DFT results

[WC] ScPdCoIn (F-43m): magnetic moment per atom = 0.22 μB/atom